Task: estimate the r2SCAN+U+rVV10 result for Pb2Ti5O12 in P21/m.
Answer: ρ_calc 3.70 g/cc

Q: What does r2SCAN+rVV10 give for HgAlSiAs3 in C222?
A: The ρ_calc is 5.68 g/cc, the decomposition energy (negative if stable) is 84 meV per atom and the cohesive energy is 3.25 eV per atom.

Q: What does HSE06 give for YB3O6 in C2?
A: The calculated VBM–CBM gap is 6.75 eV.

Q: What does the study of adsorption in HSE06+D4 (starting from r2SCAN+rVV10's structures) give for the (001) surface of Sr4SiTeSe in I212121 (slab: large) (remark: at this coverage)?
A: The H adsorption energy (HSE06+D4) is -0.35 eV.

Task: estimate the r2SCAN+rVV10 result for YIr(CN)4 in I4/m.
Answer: magnetic moment 0.00 Bohr magnetons per atom

Q: What does r²SCAN give for the (021) face of YGe3 in Cmcm?
A: The work function is 4.49 eV.

Task: estimate the r2SCAN+rVV10 result for NaCl-type SrS.
Answer: G 36 GPa and tensile modulus 89 GPa

Task: estimate the r²SCAN result for LiAlSnTa2WO12 in P-421m.
Answer: magnetic moment 0.00 Bohr magnetons per atom

Task: estimate the r2SCAN+U result for CuVO4 in Pbcn.
Answer: formation enthalpy -1.52 eV per atom

Task: estimate the r²SCAN result for PdZrO4 in P2/c.
Answer: bulk modulus B 191 GPa

Q: What does r²SCAN give for the (021) face of Hf8N in Pnnm?
A: The work function is 3.44 eV.

Task: estimate the r²SCAN result for KScHf3N5 in R3m.
Answer: G 112 GPa and tensile modulus 275 GPa

Q: What does r²SCAN give for TiNbMnFe in F-43m?
A: The ρ_calc is 7.75 g/cc, the cohesive energy is 4.83 eV per atom and the density of states at the Fermi level is 0.258 per eV per atom.

Task: estimate the r²SCAN result for Mo5As4 in I4/m.
Answer: G 91 GPa and tensile modulus 230 GPa

Q: What does r²SCAN give for Tb2MgNi9Ga3B3 in R-3m?
A: The ρ_calc is 8.16 g/cc, the decomposition energy (negative if stable) is -9 meV per atom and the density of states at the Fermi level is 0.55 per eV per atom.

Task: estimate the PBEsol result for WIr in P2/m.
Answer: G 164 GPa and tensile modulus 425 GPa